First-principles data

CdZnBe2O4 (Pm) | r2SCAN (remark: doubtful: it includes the strain energy of another functional's geometry) | energy of mixing from BeZnO2 and BeCdO2 in the Pmn21 structure: 39.97 meV/atom